{"formula": "Al5 Ni1 (100) surface", "sg": "Cmmm", "case": "d_slab = 3.9 Å", "xc": "PBE", "surface formation energy [J/m^2]": 1.06}
{"formula": "Li2 N2 Sn1 (10-11) surface", "sg": "P-3m1", "case": "d_slab = 7.5 Å", "xc": "PBEsol", "surface formation energy [J/m^2]": 1.26}
{"formula": "C2 Mo1 Ta1 (11-20) surface", "sg": "P-6m2", "case": "d_slab = 8.9 Å", "xc": "PBEsol", "surface formation energy [J/m^2]": 3.30}
{"formula": "C1 Hf2 N2 Zr1 (10-10) surface", "sg": "P-3m1", "case": "d_slab = 5.6 Å", "xc": "PET-OMat-S (machine-learned potential)", "surface formation energy [J/m^2]": 2.55}
{"formula": "Au1 Cr1 O2 (11-20) surface", "sg": "R-3m", "case": "d_slab = 4.6 Å", "xc": "PBE", "surface formation energy [J/m^2]": 1.25}
{"formula": "ordered Na0.5Li0.5C (100) surface", "sg": "Imm2", "case": "d_slab = 6.1 Å", "xc": "PBE", "surface formation energy [J/m^2]": 0.33}
{"formula": "ordered PtGe0.5Si0.5 (100) surface", "sg": "Pmma", "case": "d_slab = 7.5 Å", "xc": "PBE", "surface formation energy [J/m^2]": 0.62}
{"formula": "Cu2 Ni1 Sn1 (001) surface", "sg": "Cmcm", "case": "d_slab = 6.5 Å", "xc": "PBE", "surface formation energy [J/m^2]": 1.01}
{"formula": "Cr3Fe2", "sg": "C2/m", "case": "(100) surface, 17.1 Å film", "xc": "MEAM (force field)", "surface formation energy [J/m^2]": 2.29}
{"formula": "La1 O8 Si2 Ta1 (100) surface", "sg": "I-4m2", "case": "d_slab = 10.4 Å", "xc": "MACE-MPA-0 (machine-learned potential)", "surface formation energy [J/m^2]": 0.44}
{"formula": "zinc silicate (010) surface", "sg": "Pbam", "case": "d_slab = 14.1 Å", "xc": "PBE", "remark": "doubtful: it includes the strain energy of another functional's geometry", "surface formation energy [J/m^2]": 0.95}
{"formula": "ilmenite CdTiO3", "sg": "R-3", "case": "(10-11) surface, 8.7 Å film", "xc": "PBEsol", "surface formation energy [J/m^2]": 1.09}
{"formula": "Co3 O6 Pd1 Pt2 (010) surface", "sg": "C2/m", "case": "d_slab = 8.4 Å", "xc": "SevenNet-0 (machine-learned potential)", "surface formation energy [J/m^2]": 0.65}
{"formula": "As1 Ga3 P2 (100) surface", "sg": "Imm2", "case": "d_slab = 7.8 Å", "xc": "PET-OMAD-S (machine-learned potential)", "surface formation energy [J/m^2]": 0.79}
{"formula": "ordered ZnSe0.8Te0.2 (100) surface", "sg": "I-4m2", "case": "d_slab = 4.1 Å", "xc": "LDA", "remark": "doubtful: it includes the strain energy of another functional's geometry", "surface formation energy [J/m^2]": 0.50}
{"formula": "cubic sodium sulfide (111) surface", "case": "d_slab = 3.8 Å", "xc": "PBE", "remark": "doubtful: it includes the strain energy of another functional's geometry", "surface formation energy [J/m^2]": 0.25}
{"formula": "CsCl-type ScRu (110) surface", "case": "d_slab = 9.1 Å", "xc": "PBEsol", "remark": "doubtful: it includes the strain energy of another functional's geometry", "surface formation energy [J/m^2]": 2.20}
{"formula": "Al1 Si3 W2 (110) surface", "sg": "P4mm", "case": "d_slab = 4.6 Å", "xc": "PBE", "surface formation energy [J/m^2]": 2.07}
{"formula": "Au1 Co1 Mn2 (110) surface", "sg": "P4/mmm", "case": "d_slab = 6.3 Å", "xc": "PBE", "remark": "not the ground state; doubtful: it includes the strain energy of another functional's geometry", "surface formation energy [J/m^2]": 1.54}
{"formula": "BaCr2As2", "sg": "I4/mmm", "case": "(101) surface, 3.9 Å film", "xc": "PBE", "remark": "not the ground state", "surface formation energy [J/m^2]": 0.82}
{"formula": "Al6 Ni1 (11-20) surface", "sg": "R-3m", "case": "d_slab = 5.6 Å", "xc": "PET-OMat-S (machine-learned potential)", "surface formation energy [J/m^2]": 1.05}
{"formula": "Hg5Se2Te3", "sg": "C2", "case": "(100) surface, 5.1 Å film", "xc": "PBE", "remark": "doubtful: the cells may differ in a second way, such as a distortion that only some of them made, so their differences needn't come from the stated change", "surface formation energy [J/m^2]": 0.19}
{"formula": "Ag1 Au2 Cu1 Sn2 (100) surface", "sg": "Immm", "case": "d_slab = 8.1 Å", "xc": "PBE", "surface formation energy [J/m^2]": 0.62}
{"formula": "trirutile magnesium tantalate (001) surface", "case": "d_slab = 13.8 Å", "xc": "PBE", "remark": "doubtful: it includes the strain energy of another functional's geometry", "surface formation energy [J/m^2]": 1.99}
{"formula": "S2 Sb2 Sn1 Te2 (10-11) surface", "sg": "R-3m", "case": "d_slab = 10.6 Å", "xc": "r²SCAN", "surface formation energy [J/m^2]": 0.08}
{"formula": "ordered Zr0.5Ti0.5N (110) surface", "sg": "P4/mmm", "case": "d_slab = 11.0 Å", "xc": "PET-OMat-S (machine-learned potential)", "surface formation energy [J/m^2]": 1.08}
{"formula": "LiTi2O4", "sg": "Imm2", "case": "(010) surface, 10.0 Å film", "xc": "MACE-MPA-0 (machine-learned potential)", "surface formation energy [J/m^2]": 0.54}
{"formula": "wurtzite CdTe", "sg": "P63mc", "case": "(11-20) surface, 11.6 Å film", "xc": "PBEsol+D3(BJ)", "surface formation energy [J/m^2]": 0.47}
{"formula": "rutile TiO2", "sg": "P42/mnm", "case": "(110) surface, 6.5 Å film", "xc": "SevenNet-0+D3(BJ) (machine-learned potential)", "surface formation energy [J/m^2]": 0.66, "measured": "TiO2 (rutile, P42/mnm): mean surface energy 2.2 J/m² (anhydrous surface)"}
{"formula": "Cd1 Ga2 Pd1 Sr1 (110) surface", "sg": "P4/nmm", "case": "d_slab = 6.6 Å", "xc": "PBEsol", "surface formation energy [J/m^2]": 0.97}
{"formula": "B1 yttrium nitride (001) surface", "case": "d_slab = 12.3 Å", "xc": "WC", "remark": "doubtful: it includes the strain energy of another functional's geometry", "surface formation energy [J/m^2]": 1.22}
{"formula": "AlSb", "sg": "I-4m2", "case": "(100) surface, 5.4 Å film", "xc": "PBEsol", "surface formation energy [J/m^2]": 0.37}